Calculated properties

r2SCAN run on SrWO4 (P4/nbm, #125) finished: nearest neighbours (W–O) = 1.79 Å, nearest neighbours (Sr–O) = 2.60 Å
r2SCAN run on Sr3VO6 (Cmc21) finished: nearest neighbours (V–O) = 1.71 Å, nearest neighbours (Sr–O) = 2.37 Å
r2SCAN run on Ca2Mg2As2O (I4/mmm, #139) finished: nearest neighbours (Mg–O) = 2.10 Å, nearest neighbours (Ca–O) = 2.48 Å, nearest neighbours (Mg–As) = 2.87 Å
r2SCAN run on CoPTe (Pmn21) finished: nearest neighbours (Co–P) = 2.28 Å, nearest neighbours (Co–Te) = 2.50 Å
r2SCAN run on SrTaAsO6 (P312, #149) finished: nearest neighbours (As–O) = 1.84 Å, nearest neighbours (Ta–O) = 1.99 Å, nearest neighbours (Sr–O) = 2.55 Å
r2SCAN+rVV10 run on K2MnS2 (Ibam) finished: nearest neighbours (Mn–S) = 2.40 Å, nearest neighbours (K–S) = 3.14 Å
r2SCAN+rVV10 run on Ba(OH)Br·2H2O (P4/nmm, #129) finished: nearest neighbours (O–H) = 0.96 Å, nearest neighbours (Ba–O) = 2.78 Å, nearest neighbours (Ba–Br) = 3.37 Å
r2SCAN+rVV10 run on tetragonal CsPb2Cl5 finished: nearest neighbours (Pb–Cl) = 2.78 Å, nearest neighbours (Cs–Cl) = 3.54 Å
r2SCAN+rVV10 run on W2MoTe6 (P3m1) finished: nearest neighbours (Mo–Te) = 2.72 Å, nearest neighbours (W–Te) = 2.72 Å
r2SCAN run on Na4MgSi2Se6 (C2) finished: nearest neighbours (Si–Se) = 2.27 Å, nearest neighbours (Mg–Se) = 2.77 Å, nearest neighbours (Na–Se) = 2.91 Å
r2SCAN+U+rVV10 run on CdI2-type CoO2 finished: nearest neighbours (Co–O) = 1.87 Å
r2SCAN run on Sr3In(BO3)3 (R-3, #148) finished: nearest neighbours (B–O) = 1.36 Å, nearest neighbours (In–O) = 2.14 Å, nearest neighbours (Sr–O) = 2.49 Å
r2SCAN run on CdCr2Se4 spinel finished: nearest neighbours (Cr–Se) = 2.55 Å, nearest neighbours (Cd–Se) = 2.61 Å
r2SCAN+U run on TiWO4 (Cmmm, #65) finished: nearest neighbours (Ti–O) = 1.95 Å, nearest neighbours (W–O) = 2.00 Å
r2SCAN run on double perovskite Ca3ReO6 finished: nearest neighbours (Re–O) = 1.87 Å, nearest neighbours (Ca–O) = 2.29 Å
r2SCAN run on Sr4Nb2O9 (P6_3/m, #176) finished: nearest neighbours (Nb–O) = 1.88 Å, nearest neighbours (Sr–O) = 2.46 Å
r2SCAN run on Sr2BN2Cl (Pnma) finished: nearest neighbours (B–N) = 1.34 Å, nearest neighbours (Sr–N) = 2.51 Å, nearest neighbours (Sr–Cl) = 3.00 Å
r2SCAN run on AuCrSe4 (P2/m, #10) finished: nearest neighbours (Se–Se) = 2.42 Å, nearest neighbours (Au–Se) = 2.50 Å, nearest neighbours (Cr–Se) = 2.54 Å
r2SCAN run on Tl2V8O21 (C2/m, #12) finished: nearest neighbours (V–O) = 1.58 Å, nearest neighbours (Tl–O) = 2.87 Å
r2SCAN+rVV10 run on Sc5Bi4Se (I4/mmm, #139) finished: nearest neighbours (Sc–Se) = 2.72 Å, nearest neighbours (Sc–Bi) = 2.91 Å
r2SCAN+rVV10 run on Cs3Er2Br9 (R-3c, #167) finished: nearest neighbours (Er–Br) = 2.67 Å, nearest neighbours (Cs–Br) = 3.82 Å
r2SCAN run on Na2ZnSiO4 (Pc, #7) finished: nearest neighbours (Si–O) = 1.63 Å, nearest neighbours (Zn–O) = 1.94 Å, nearest neighbours (Na–O) = 2.24 Å
r2SCAN+rVV10 run on AlPS4 (I222) finished: nearest neighbours (P–S) = 2.06 Å, nearest neighbours (Al–S) = 2.26 Å
r2SCAN run on NaNbSe2 (P6_3/mmc, #194) finished: nearest neighbours (Nb–Se) = 2.63 Å, nearest neighbours (Na–Se) = 2.92 Å